{"compound": "CrRuFeAl", "space_group": "No. 216", "method": "MACE-MPA-0 (machine-learned potential)", "longitudinal wave speed cL in a polycrystal [km/s]": 6.203, "transverse wave speed cT in a polycrystalline solid [km/s]": 3.293, "Debye temperature from elastic constants [K]": 468.5}
{"compound": "Tl₂O", "space_group": "No. 166", "method": "r²SCAN+D3(BJ)", "unit-cell parameter a [Å]": 3.521, "c-axis lattice parameter [Å]": 38.35, "crystal density [g/cm^3]": 10.28, "average distance from each atom to its closest neighbor [Å]": 2.532, "expt.": "a = 3.516, c = 37.67 Å (trigonal), density 10.45 g/cm³"}
{"compound": "Cd₆Zn₂Se₅Te₃", "space_group": "No. 156", "method": "DFT-HSE06", "remark": "doubtful: it includes the strain energy of another functional's geometry", "ΔEf [eV/atom]": -0.68}
{"compound": "K₃AlF₆", "space_group": "No. 87", "method": "r²SCAN0", "calculated energy band gap [eV]": 9.97}
{"compound": "Cs₄RbCuSb₂", "space_group": "No. 166", "system": "+2% strain along [1-100], no Poisson relaxation", "method": "GLLB-SC", "remark": "doubtful", "hole effective mass mh* harmonically averaged over directions [mₑ]": 1.238}
{"compound": "CsScSSe", "space_group": "No. 160", "method": "MS2", "V/N [Å³ per atom]": 27.5}
{"compound": "YLuO₃", "space_group": "No. 62", "system": "biaxial ε∥ = +3%, (100) plane", "method": "DFT-r2SCAN", "unit-cell parameter a [Å]": 5.752, "lattice parameter b [Å]": 8.514, "c-axis lattice parameter [Å]": 5.752, "crystal density [g/cm^3]": 7.354, "average distance from each atom to its closest neighbor [Å]": 2.221, "minimum distance from Lu to its nearest neighbors [Å]": 2.195}
{"compound": "HgAsN", "space_group": "No. 156", "method": "PET-OMat-S (machine-learned potential)", "remark": "doubtful: it relaxed to a cell whose proportions differ from the given one's by over 8%", "ΔEf [eV/atom]": 0.41}